## AuAlTe₂ (Ibam), interstitial H (Hᵢ)
r2SCAN+rVV10 results
remark: in a cell of 8 atoms
relaxation volume of one H interstitial: -4.4 Å^3

## Ta₃Co₆Ga₂Al (Immm)
DFT-r2SCAN results
net magnetization: 0.5 μB/atom

## beta-Gd₂B₄O₉
DFT-HSE06 results
calculated direct gap E_g^dir: 7.28 eV

## ThAs₂ (Pnma), (210) surface
RPBE results
remark: on (210), N next to Th, H to As and Th
RPBE energy barrier for dissociative chemisorption of NH₃(g): 0.12 eV
dissociation barrier of adsorbed NH₃ (RPBE): 0.88 eV
transition-state energy E_TS for dissociative adsorption of NH₃ with the RPBE functional: 0.12 eV

## LiZn₆RuMo₁₆O₅₆ (P1)
DFT-HSE06 results
calculated band gap: 2.2 eV

## Ca₈Mn₁₅BeP₁₆ (P1)
DFT-r2SCAN results
D_calc: 3.56 g/cm³
decomposition energy (negative if stable): 7 meV per atom
cohesive energy: 4.05 eV atom⁻¹

## LaNi3Ge3 (P4/nmm)
DFT-r2SCAN results
net magnetization: 0.0 μB/atom

## Mn₄NiBi₄ (P4/mcc)
a learned potential, on slabs that it relaxed and DFT didn't results
average surface energy of the equilibrium crystal shape from slabs relaxed with a machine-learned potential rather than DFT: 0.26 J m⁻²
fractional contribution of the dominant facet family to the Wulff surface area, using MLFF-relaxed rather than DFT-relaxed slabs: 77 %
Wulff shape flatness (MLIP-relaxed slabs, no DFT relaxation): 1
elongation of the Wulff polyhedron based on surface slabs relaxed by a machine-learned force field instead of DFT: 3.97
Wulff shape sphericity (MLIP-relaxed slabs, no DFT relaxation): 0.72

## WGe₂ (I4/mmm), (103) surface
DFT-r2SCAN results
surface energy γ: 1.8 J m⁻²

## Ruddlesden-Popper Sr₂ZrO₄
DFT-r2SCAN results
shear modulus G: 73 GPa
Young's modulus E: 184 GPa

## Mg₂₁Ta₁₀N₃₀ (Cm)
DFT-PBEsol results
B_0: 187 GPa

## Sn2Nb2O7 (P2/c)
DFT-r2SCAN results
net magnetization: 0.0 μB/atom

## half-Heusler FeTiTe, (100) surface, spin polarisation off
DFT-r2SCAN results
surface energy γ: 1.9 J m⁻²

## Al₄Si₃O₁₂ (Cmcm)
r2SCANh results
calculated band gap: 6.2 eV

## Ni₃Si₂ (Cmcm), (100) surface, slab: large
DFT-r2SCAN results
r²SCAN ΔE_ads(H): -0.74 eV

## GdAg8Hg16Ga7S32 (P-42m)
DFT-r2SCAN results
B_0: 61 GPa